HfRhPtZn intermetallic (I$\bar{4}$m2) by PBEsol -> C$_{13}$ 177.9 GPa, C$_{33}$ 286.3 GPa, C$_{44}$ 96.69 GPa, free-carrier plasma energy averaged over all directions 5.280 eV, Drude plasma frequency for light polarized in the basal plane 2.971 eV, Drude ħω_p (c-axis component) 8.123 eV
MgBa$_2$S$_2$Br$_2$ (I4/mmm) by PBEsol -> C$_{13}$ 21.33 GPa, C$_{33}$ 68.83 GPa, C$_{44}$ 10.91 GPa, ν (Hill average) 0.295, polycrystalline longitudinal sound velocity 3.859 km/s, polycrystalline shear wave velocity 2.080 km/s
Al2B4N5P (R3) by PBEsol -> C$_{13}$ 83.99 GPa, C$_{33}$ 328.8 GPa, C$_{44}$ 80.96 GPa, ν (Hill average) 0.249, polycrystalline longitudinal sound velocity 11.01 km/s, polycrystalline shear wave velocity 6.366 km/s
tetragonal BrO$_4$Sb$_2$Sm (P4/mmm, #123) by PBEsol -> C$_{13}$ 35.05 GPa, C$_{33}$ 86.36 GPa, C$_{44}$ 30.75 GPa, highest spin moment of any atom 4.966 μ_B, ν (Hill average) 0.261, polycrystalline longitudinal sound velocity 4.426 km/s
K$_2$RbI$_3$ (P$\bar{3}$m1, trigonal) by PBEsol -> C$_{13}$ 9.72 GPa, C$_{33}$ 16.31 GPa, C$_{44}$ 9.60 GPa, ν (Hill average) 0.289, polycrystalline longitudinal sound velocity 2.416 km/s, polycrystalline shear wave velocity 1.315 km/s
hafnium tin sulfide (Hf$_2$Sn$_3$S$_{10}$) (P$\bar{3}$m1) by rVV10 -> C$_{13}$ 13.35 GPa, C$_{33}$ 36.64 GPa, C$_{44}$ 9.31 GPa, ν (Hill average) 0.252
ordered Sc$_{0.4}$In$_{0.4}$Al$_{0.2}$N (R$\bar{3}$m) by PBEsol -> C$_{13}$ 102.1 GPa, C$_{33}$ 406.2 GPa, C$_{44}$ 106.8 GPa, ν (Hill average) 0.258, polycrystalline longitudinal sound velocity 7.672 km/s, polycrystalline shear wave velocity 4.383 km/s
GaPSiSe (P3m1) by rev-vdW-DF2 -> C$_{13}$ 13.43 GPa, C$_{33}$ 28.95 GPa, C$_{44}$ 9.42 GPa, ν (Hill average) 0.239
Ru$_2$CuAl intermetallic (P4mm) by PBEsol -> C$_{13}$ 195.6 GPa, C$_{33}$ 240.2 GPa, C$_{44}$ 171.3 GPa, free-carrier plasma energy averaged over all directions 3.051 eV, Drude plasma frequency for light polarized in the basal plane 3.268 eV, Drude ħω_p (c-axis component) 2.563 eV
Mg2PbS3 (P-3m1) by PBEsol -> C$_{13}$ 48.64 GPa, C$_{33}$ 130.6 GPa, C$_{44}$ 49.17 GPa, ν (Hill average) 0.259, polycrystalline longitudinal sound velocity 5.092 km/s, polycrystalline shear wave velocity 2.904 km/s
NaKAsH (P3m1) by vdW-DF2 -> C$_{13}$ 3.68 GPa, C$_{33}$ 26.89 GPa, C$_{44}$ 2.83 GPa, ν (Hill average) 0.304, polycrystalline longitudinal sound velocity 3.391 km/s, polycrystalline shear wave velocity 1.799 km/s
SrCaO2 (I41/amd) by SOGGA11 -> C$_{13}$ 44.12 GPa, C$_{33}$ 145.3 GPa, C$_{44}$ 56.66 GPa, ν (Hill average) 0.215, polycrystalline longitudinal sound velocity 5.991 km/s, polycrystalline shear wave velocity 3.610 km/s
V$_2$CGa (R$\bar{3}$m) by PBEsol -> C$_{13}$ 110.8 GPa, C$_{33}$ 319.7 GPa, C$_{44}$ 72.15 GPa, free-carrier plasma energy averaged over all directions 4.061 eV, Drude plasma frequency for light polarized in the basal plane 4.027 eV, Drude ħω_p (c-axis component) 4.129 eV
Ba3In2O5Se (P4/mmm) by PBEsol -> C$_{13}$ 47.63 GPa, C$_{33}$ 87.54 GPa, C$_{44}$ 28.64 GPa, ν (Hill average) 0.307, polycrystalline longitudinal sound velocity 4.399 km/s, polycrystalline shear wave velocity 2.323 km/s
Mn2InGe (P4/mmm) by HSE06 (remark: doubtful: it relaxed to a cell whose proportions differ from the given one's by over 8%) -> C$_{13}$ 37.51 GPa, C$_{33}$ 130.6 GPa, C$_{44}$ 10.83 GPa, highest spin moment of any atom 4.441 μ_B, ν (Hill average) 0.361, polycrystalline longitudinal sound velocity 3.713 km/s
SrInO6I (P312) by PBEsol -> C$_{13}$ 49.27 GPa, C$_{33}$ 92.81 GPa, C$_{44}$ 37.35 GPa, ν (Hill average) 0.303, polycrystalline longitudinal sound velocity 5.141 km/s, polycrystalline shear wave velocity 2.732 km/s